DFT results

With harmonic transition-state theory on r²SCAN+rVV10//rev-vdW-DF2, we obtain for the reaction Ti(NH2)Br2* → Ti(NH)Br2* + H* on N/Ti-terminated TiN(100) (remark: the same calculation in rev-vdW-DF2 missed its lab check on barriers) a log₁₀ of the forward rate constant kf (s⁻¹) at 200 °C of 3.6, a log₁₀ of the forward rate constant kf (s⁻¹) at 300 °C of 5.2, a log₁₀ of the forward rate constant kf (s⁻¹) at 400 °C of 6.3 and a log10 of the site-normalized backward rate constant in s⁻¹ at unit coverages, 300 °C of 5.8.
Calculations on the decomposition of adsorbed cyclo[CH2CH2CH2CHCH2CH2CHCH] to adsorbed 1,5-cyclooctadiene and adsorbed H on Cu(111) (cod: 1,5-cyclooctadiene) with harmonic transition-state theory on rev-vdW-DF2 (remark: this method missed its lab check on barriers) yield a log₁₀ of the forward rate constant kf (s⁻¹) at 200 °C of 7.7, a log₁₀ of the forward rate constant kf (s⁻¹) at 300 °C of 8.7, a log₁₀ of the forward rate constant kf (s⁻¹) at 400 °C of 9.4 and a log10 of the site-normalized backward rate constant in s⁻¹ at unit coverages, 300 °C of 5.9.
Calculations on the reaction Ru(C6H6)* + O* → Ru* + cyclo[CH(O)CHCHCHCHCH]* on Ru(10-15) with harmonic transition-state theory on rev-vdW-DF2 (remark: this method missed its lab check on barriers; the saddle is only one stage's, and another may be higher; DFT didn't follow the whole path) yield a lg(kf/s⁻¹) at 200 °C, site-normalised, unit coverages of -11.9, a lg(kf/s⁻¹) at 300 °C, site-normalised, unit coverages of -7.7, a lg(kf/s⁻¹) at 400 °C, site-normalised, unit coverages of -4.8 and a log10 of the site-normalized backward rate constant in s⁻¹ at unit coverages, 300 °C of 6.8.
Calculations on the reaction MoHCp(CO)3* → MoH(cyclo[CCHCHCHCH])(CO)3* + H* on Mo(110) with harmonic transition-state theory on r²SCAN+rVV10//rev-vdW-DF2 (remark: the same calculation in rev-vdW-DF2 missed its lab check on barriers; a much lower path may exist; it probably has a faster way to split) yield a log₁₀ of the forward rate constant kf (s⁻¹) at 200 °C of -3.5, a log₁₀ of the forward rate constant kf (s⁻¹) at 300 °C of -0.4, a log₁₀ of the forward rate constant kf (s⁻¹) at 400 °C of 1.8, a log10 of the site-normalized backward rate constant in s⁻¹ at unit coverages, 300 °C of -4.2 and a log₁₀ of the surface reaction probability per collision from the gas phase at 300 °C of 0.0.
With harmonic transition-state theory on rev-vdW-DF2, we obtain for the reaction Ir(acac)* → Ir(CH3C(O)CC(CH3)O)* + H* on Ir(211) (acac: acetylacetonate) (remark: this method missed its lab check on barriers) a log₁₀ of the forward rate constant kf (s⁻¹) at 200 °C of 6.5, a log₁₀ of the forward rate constant kf (s⁻¹) at 300 °C of 7.7, a log₁₀ of the forward rate constant kf (s⁻¹) at 400 °C of 8.6 and a log10 of the site-normalized backward rate constant in s⁻¹ at unit coverages, 300 °C of 3.5.
Calculations on the reaction CH2CHCH* → CHCHCH* + H* on Al/Ni-terminated NiAl(110) with harmonic transition-state theory on optB88-vdW//rev-vdW-DF2 (remark: the same calculation in rev-vdW-DF2 missed its lab check on barriers) yield a log₁₀ of the forward rate constant kf (s⁻¹) at 200 °C of 7.1, a log₁₀ of the forward rate constant kf (s⁻¹) at 300 °C of 8.2, a log₁₀ of the forward rate constant kf (s⁻¹) at 400 °C of 9.0 and a log10 of the site-normalized backward rate constant in s⁻¹ at unit coverages, 300 °C of 7.8.
Calculations on the reaction SiCl2CH3* → CH3* + SiCl2* on Ni-terminated δ-Ni2Si(100) (axes b < a < c) with harmonic transition-state theory on rev-vdW-DF2 (remark: this method missed its lab check on barriers) yield a log₁₀ of the forward rate constant kf (s⁻¹) at 200 °C of 4.1, a log₁₀ of the forward rate constant kf (s⁻¹) at 300 °C of 5.5, a log₁₀ of the forward rate constant kf (s⁻¹) at 400 °C of 6.6 and a log10 of the site-normalized backward rate constant in s⁻¹ at unit coverages, 300 °C of 10.1.
Calculations on breakup of surface-bound Si2 into 2 adsorbed Si on Al3Ti(110) terminated by Al with harmonic transition-state theory on rev-vdW-DF2 (remark: this method missed its lab check on barriers) yield a log₁₀ of the forward rate constant kf (s⁻¹) at 200 °C of 10.2, a log₁₀ of the forward rate constant kf (s⁻¹) at 300 °C of 10.7, a log₁₀ of the forward rate constant kf (s⁻¹) at 400 °C of 11.0 and a log10 of the site-normalized backward rate constant in s⁻¹ at unit coverages, 300 °C of 9.0.
Calculations on COOH(ads) → CO2(ads) + H(ads) on Si-terminated Mo3Si(110) with harmonic transition-state theory on RPBE//rev-vdW-DF2 yield a log₁₀ of the forward rate constant kf (s⁻¹) at 200 °C of 2.3, a log₁₀ of the forward rate constant kf (s⁻¹) at 300 °C of 4.1, a log₁₀ of the forward rate constant kf (s⁻¹) at 400 °C of 5.3 and a log10 of the site-normalized backward rate constant in s⁻¹ at unit coverages, 300 °C of 6.6.
With harmonic transition-state theory on r²SCAN+rVV10//rev-vdW-DF2, we obtain for the surface reaction CH(ad) → C(ad) + H(ad) on Rh(111) with coadsorbed carbon at 4.0 atoms/nm² (slab cell with a surface area of 1.01 nm²) (remark: the same calculation in rev-vdW-DF2 missed its lab check on clean surfaces' barriers; the slab's lower magnetic state isn't used) a log₁₀ of the forward rate constant kf (s⁻¹) at 200 °C of 0.8, a log₁₀ of the forward rate constant kf (s⁻¹) at 300 °C of 3.0, a log₁₀ of the forward rate constant kf (s⁻¹) at 400 °C of 4.6 and a log10 of the site-normalized backward rate constant in s⁻¹ at unit coverages, 300 °C of 7.9.
With harmonic transition-state theory on rev-vdW-DF2, we obtain for the elementary step CH2NH2* + * → CHNH2* + H* on Co(0001) (remark: this method missed its lab check on barriers) a log₁₀ of the forward rate constant kf (s⁻¹) at 200 °C of 8.1, a log₁₀ of the forward rate constant kf (s⁻¹) at 300 °C of 8.9, a log₁₀ of the forward rate constant kf (s⁻¹) at 400 °C of 9.5 and a log10 of the site-normalized backward rate constant in s⁻¹ at unit coverages, 300 °C of 7.8.
Calculations on the step in which adsorbed CH3N(C)CH2CCH2 and adsorbed O react to give adsorbed CH3N(C)CH2CCH and adsorbed OH on Ni(111) with harmonic transition-state theory on rev-vdW-DF2 (remark: this method missed its lab check on barriers) yield a lg(kf/s⁻¹) at 200 °C, site-normalised, unit coverages of 4.7, a lg(kf/s⁻¹) at 300 °C, site-normalised, unit coverages of 6.2, a lg(kf/s⁻¹) at 400 °C, site-normalised, unit coverages of 7.3 and a log10 of the site-normalized backward rate constant in s⁻¹ at unit coverages, 300 °C of 1.3.